First-principles data

Pd8N (Fm-3m) | r2SCAN meta-GGA | net spin moment: 0.00 μ_B/atom
Cs2SiB4O9 (C2) | r2SCAN meta-GGA | shear modulus μ: 26 GPa | Young's modulus: 64 GPa
double perovskite WCdSr2O6(10-2) slab (P21/c) | r2SCAN meta-GGA | surface energy σ: 1.14 J m-2
ZrSc5N4 (C2/m) | r2SCAN+rVV10 | average surface energy γ_avg of the Wulff particle: 1.53 J m-2 | relative area of the most exposed facet family in the Wulff construction: 59 % | degree of flatness of the equilibrium particle shape: 1.08 | elongation of the Wulff polyhedron: 1.02 | sphericity Ψ of the equilibrium particle shape: 0.83 | formation energy of a 5 nm nanoparticle: -1.570 eV atom⁻¹